First-principles data

crystal & symmetry & system & method & result \\
\hline
PtAl & P2_13 & suspended (100)-oriented film, 0.73 nm in thickness,, 6 atomic layers, both surfaces ending in Al/Pt, truncated 0.92 Å above the next Al/Pt layer, ordered top-side F adsorbate layer, 4.2 × 10¹⁴ atoms/cm² & r²SCAN & density of states at the Fermi energy per conductor atom 0.244 states/(eV atom) \\
NiAl & Pm-3m & randomly placed Zr atoms on Al sites, 11.8 per 100 lattice sites, or 24% of the Al sites & r2SCAN on PBEsol geometries & N(E_F) 0.49 states/(eV atom) \\